First-principles data

initially bare Ni(110), after adsorbing 2.9 H per nm², removal of one surface atom as Ni(g), 0.68 nm² cell by r²SCAN+rVV10 (remark: not checked against measurements; an upper bound; its electronic state is in doubt) => lowest removal energy found among the sites, with any ligands supplied by the surface 5.37 eV
hexagonal GaN, substitutional phosphorus on the nitrogen site, charge +1, spin 1/2, about C1 symmetry, nucleus: Ga with 3 N at 1.90 to 1.92 Å and 1 P at 2.29 Å, 2.29 Å from the atom with the most spin by DD-PBE0 on HSE06 geometries => ⁶⁹Ga quadrupolar coupling constant C_Q 37.8 MHz, Voronoi atomic spin population ρ 0.048 electrons
HBr adsorbed on TiN(111) with a full monolayer of NH at the next N lattice sites, coverage 1.08 per nm², reacted: split into Br (unbound) and H (on N), 1 Br-H bond opened by vdW-DF2 (remark: not checked against measurements; an idealized termination; other products may be lower) => E_ads for reactive adsorption from the gas phase (negative if exothermic) -0.68 eV
t-Hf0.5Zr0.5O2 (110) slab in vacuum (P42/nmc, 6 cation layers), indexed on a 3.6 × 3.6 × 5.2 Å cell, Hf and Zr in alternate planes, bare by PBEsol on r²SCAN+rVV10 geometries (remark: not checked against measurements; it may have no barrier to the lower form; only metastable) => surface energy (mean of both faces) 1.86 J m⁻², E_rel (reference: bulk monoclinic P21/c) 614.8 meV per cation, vacuum-level difference ΔE_vac between the two sides (absolute value) 0.01 eV
a free-standing (101) film of 6 cation layers cut from anatase (I41/amd) TiO2, bare by r²SCAN+rVV10 (remark: not checked against measurements; the k-mesh can miss a band edge) => electron affinity from the bulk CBM, averaged over both surfaces 5.19 eV
orthorhombic HfO2 (Pca21), ruthenium hopping between interstitial positions, path: the lowest for long-range travel along one line, charge +2 by DFT-HSE06 (remark: a doubtful electronic state; not checked against measurements) => migration barrier 3.80 eV
gas-phase reaction In(NEt2)3 + H2S → In(NEt2)2(SH) + HNEt2 by ωB97M-V => size of the imaginary frequency along the reaction coordinate at the transition state 225 1/cm, TS S-H bond distance (cleaving bond) 1.432 angstrom, TS In-N bond distance (cleaving bond) 2.122 angstrom, N-H distance of the forming bond at the TS 1.733 angstrom, In-S distance of the forming bond at the TS 2.864 angstrom
amorphous Si3N4 with surface densities of 4.3 NH2 and 4.3 NH per nm², reaction N-H* + Ru(tmm)(CO)3 → N-Ru(CO)3(tmm·H)* (Ru(tmm)(CO)3 = tricarbonyl(trimethylenemethane)ruthenium) at a full inhibitor layer of butanoic acid (bound by nPrCOOH + NH2* → C4H7O2* + NH3; 4.3 per nm²), 1.16 nm² cell, gas at 10 Pa by transition-state theory on optB88-vdW//r²SCAN+rVV10 (remark: not checked against measurements; from a constrained structure, not a true saddle; its edge-sharing tetrahedra may be unusually reactive; one patch of a glass that a learned potential made; the product can fall back, so it assumes a further step that takes 1 s; the slab has a lower form; the true top may be higher; with estimated vibrations) => log10 of the site-normalised net rate (s⁻¹) at 150 °C, parallel reactions not considered -32.4, log10 of the site-normalised net rate (s⁻¹) at 250 °C, parallel reactions not considered -28.8, log10 of the site-normalised net rate (s⁻¹) at 350 °C, parallel reactions not considered -26.3
MeSO3H adsorbed on bare θ-TaN(0001), ending in Ta, coverage 1.12 per nm², intact by vdW-DF2 (remark: the surface is metastable, as it has a lower form; at best metastable, as a reacted form is lower in r2SCAN+rVV10) => shortest bond length between an O atom of the adsorbate and an Ta atom of the surface 2.22 angstrom
gas-phase addition of SiH4 to MoOCl4 to form MoH(SiH3O)Cl4 by PW6B95-D3(BJ)//ωB97X-D3(BJ) (remark: not checked against measurements; a species has a lower, rearranged form) => Δ_rH(298 K) -0.5 kJ mol⁻¹
amorphous InGaZnO4 (cooled at 270 K/ps), In atom (bonded to 6 O at 2.06 to 2.30 Å), defect-free, quenched sample 2 by HSE06 on r²SCAN geometries (remark: such values missed their lab check, which had only other elements; a learned potential made the glass) => ¹¹⁵In NMR quadrupolar coupling parameter C_Q 191 MHz
cubic In2O3, indium monovacancy complexed with substitutional gallium on the indium site, charge 0, spin 1/2, on the In site with 6 O at a mean 2.19 Å and the In site with 6 O at a mean 2.19 Å, about C1 symmetry, nucleus: Ga with 5 O at 1.88 to 2.12 Å, part of the defect, 3.3 Å from the atom with the most spin by DFT-HSE06 (remark: the isotropic part lacks core polarization) => principal value of A(⁶⁹Ga) closest to zero -0.93 MHz, ⁶⁹Ga principal hyperfine coupling constant (second largest in magnitude) -1.82 MHz, gallium-69 hyperfine parameter along the principal axis of strongest coupling -1.83 MHz
a Ga dangling bond (backed by three N) near the interface of Si3N4 on the polar faces of Al0.25Ga0.75N, 0.6 Å into the Al0.25Ga0.75N from interface 1, the metal face, (0001), of Al0.25Ga0.75N against Si3N4, total charge 0, reaction: Ga• + H2O → Ga-OH + H by DFT-HSE06 (remark: one path at one site in one model; the bonds that change differ from those named; a higher saddle may be missing; not checked against measurements) => E_TS − E(DB⁰) − E(H2O, gas) 0.87 eV
polar o-Hf0.5Zr0.5O2 with 12.5% of the cations replaced by Ce, stress-free, one quasi-random Hf14Zr14Ce4O64 cell, uniform polarization reversal with oxygen crossing the cation planes, through Pbcm by r²SCAN+rVV10 (remark: this method missed its lab check; real films switch at far lower fields) => intrinsic E_c from the steepest slope of the path (forward) 14.3 MV/cm, intrinsic coercive field for backward switching, from the steepest slope of the energy path 14.2 MV/cm
HN(CH3)2 adsorbed on Si-terminated tetragonal MoSi2(112) precovered with 2.4 N(CH3)2 per nm², 1.24 nm² cell by rev-vdW-DF2 => closest N(ads)–Si(surf) contact 2.02 angstrom, r(C–N) within the adsorbate 1.49 angstrom
V_O in a stack of (001) m-HfO2 between (001) TaN electrodes, 7.6 Å from the electrode's outer plane at interface 1, in the monoclinic HfO2, at a site bonded to 3 Hf, 7.5×10¹³ per cm² by LAK (remark: one site in one model; unstable Bader basins) => number of electrons donated to the metal gate by the defect, Bader partitioning 0.00